Computed values

## bare Mo(110) versus amorphous Si3N4 with 4.3 NH2 and 4.3 NH per nm², initial uptake of Mo(CO)6 after the inhibitor (dimethylamino)trimethylsilane (100 Pa; a full layer wherever it stays), precursor at 10 Pa
transition-state theory on r2SCAN+rVV10 (no better than guessing on published processes) results
remark: this method missed its lab check on sticking probabilities; first steps on ideal surfaces, not a film's selectivity; one patch of a glass that a learned potential made; the slab has a lower form; this approach missed its lab check on selectivity; uptake on Mo(110) is rough
log10[uptake rate on Mo(110) / uptake rate on Si$_{3}$N$_{4}$] at 150 °C: 2.7
log10[uptake rate on Mo(110) / uptake rate on Si$_{3}$N$_{4}$] at 250 °C: 1.9
log10[uptake rate on Mo(110) / uptake rate on Si$_{3}$N$_{4}$] at 350 °C: 1.4